Calculated properties

r²SCAN+U+rVV10 run on CoFr₂Cl₆ (space group Fm3̄m, no. 225) finished: electric field gradient Vzz at Cl = 24.7 ×10²¹ V/m², EFG asymmetry parameter η at the Cl site = 0.07, magnitude of CQ(Cl) = 48.8 MHz, highest Cl NQR frequency = 24.4 MHz
r²SCAN+rVV10 run on HgGeSe (space group C2/m, no. 12) finished: electric field gradient Vzz at Hg = 12.4 ×10²¹ V/m², EFG asymmetry parameter η at the Hg site = 0.96, magnitude of CQ(Hg) = 116 MHz, highest Hg NQR frequency = 66.3 MHz
DFT (r2SCAN) run on AuPtSc₂ (space group Pmc2₁, no. 26) finished: electric field gradient Vzz at Pt = -18.7 ×10²¹ V/m², EFG asymmetry parameter η at the Pt site = 0.47, electric field gradient Vzz at Au = -20.0 ×10²¹ V/m², EFG asymmetry parameter η at the Au site = 0.86, magnitude of CQ(Au) = 264 MHz, highest Au NQR frequency = 147 MHz
DFT (r2SCAN) run on AuCaSi (space group P6̄m2, no. 187) finished: electric field gradient Vzz at Au = 42.4 ×10²¹ V/m², EFG asymmetry parameter η at the Au site = 0.00
DFT (r2SCAN) run on Au₂LaAs₂ (space group I4/mmm, no. 139) finished: electric field gradient Vzz at Au = 4.59 ×10²¹ V/m², EFG asymmetry parameter η at the Au site = 0.00
DFT (r2SCAN) run on Sn₄AuAg₃Sr₂ (space group P4̄m2, no. 115) finished: electric field gradient Vzz at Au = -2.83 ×10²¹ V/m², EFG asymmetry parameter η at the Au site = 0.00
DFT (r2SCAN) run on SrAu2Sn (space group Pnma) finished: electric field gradient Vzz at Au = -25.8 ×10²¹ V/m², EFG asymmetry parameter η at the Au site = 0.62
DFT (r2SCAN) run on In₃Ir₂Ca₃ (space group Pnma, no. 62) finished: electric field gradient Vzz at Ir = 11.8 ×10²¹ V/m², EFG asymmetry parameter η at the Ir site = 0.98, magnitude of CQ(Ir) = 234 MHz, highest Ir NQR frequency = 134 MHz